MS-PBEl predicts that the (101) surface of PtCu2 [I41/amd, #141] (10.9 Å slab) (remark: doubtful: it includes the strain energy of another functional's geometry) has a specific surface energy of 2.07 J/m².

MACE-MPA-0+D3(BJ) (machine-learned potential) predicts that Ca4Al3GaO10 [Cm] has a Voigt–Reuss–Hill shear modulus of 78.72 GPa, a Young's modulus E in the Hill approximation of 200.3 GPa, a highest phonon frequency at q = 0 for the cell used in the calculation of 796.2 1/cm, a mixing enthalpy with respect to Ima2 Ca2Ga2O5 and Ima2 Ca2Al2O5 of -4.956 meV atom⁻¹, an isotropic Poisson ratio (VRH) of 0.272 and a longitudinal sound velocity vl (polycrystalline) of 8.165 km s⁻¹.

Stillinger-Weber (force field) predicts that ordered CdS0.6Te0.4 [R3m, #160] has a lowest optical phonon frequency at Γ (imaginary shown as negative) of 38.72 1/cm.

HSE06 predicts that Ti7PtC5 [Cm] (close pair) has an electronic density of states near the Fermi level (within about 0.4 eV) of 0.361 states/eV per atom.

PET-OMat-S (machine-learned potential) predicts that the (100) surface of AgSnBi [I4mm, #107] (8.4 Å slab) has a specific surface energy of 0.39 J/m².

BLYP gives ordered Li3As0.5Sb0.5 [P-6m2, #187] a directionally averaged hole effective mass (harmonic mean) of 0.433 m_e.

PBEsol predicts that Sr3Lu4O9 [R3, #146] has a directionally averaged hole effective mass (harmonic mean) of 1.205 m_e.

HSE12 predicts that the (100) surface of Cu8Si [I4/mmm] (15.0 Å film) has an E_vac − EF of 4.12 eV.

r²SCAN gives Ni7As2Te [I4/mmm, #139] an E_form of -0.11 eV atom⁻¹.

HISS predicts that a neutral He interstitial defect in RaSnF6 [R-3, #148] (24-atom supercell) has a theoretical largest energy gap near the Fermi level of 8.926 eV and a theoretical E_LUMO − E_HOMO of 8.926 eV.

r²SCAN predicts that Se substituting for S (site 2 of 4) in VSn2NbS8 [P2/m] (1 in 16) has an electronic density of states near the Fermi level (within about 0.4 eV) of 0.179 states/eV per atom, a spin polarization near the Fermi level of 77.47 %, a net magnetic moment of the simulation cell (spin only) of 3.991 μ_B and a highest spin magnetic moment among all atomic sites of 1.624 μ_B.

SCAN gives a neutral S monovacancy in MoTaS2Se2 [P-6m2, #187] (24-atom supercell) an electronic density of states near the Fermi level (within about 0.4 eV) of 0.194 states/eV per atom.